Calculated properties

monoclinic RbBSe3 (P21/c, no. 14) by Boltzmann equation in r2SCAN -> fraction of the phonon thermal conductivity carried by interband tunneling at 300 K (r2SCAN BTE) 20.00 %, κL,max/κL,min at 300 K (r2SCAN, BTE) 2.74, κ_lat along the lowest-conductivity axis (T = 300 K, BTE, r²SCAN) 0.31 W/(m·K), average frequency-normalised phonon linewidth at 300 K (Boltzmann transport, r2SCAN) 3.70 %, mean phonon thermal conductivity at 300 K calculated with the r2SCAN functional 0.50 W/(m·K)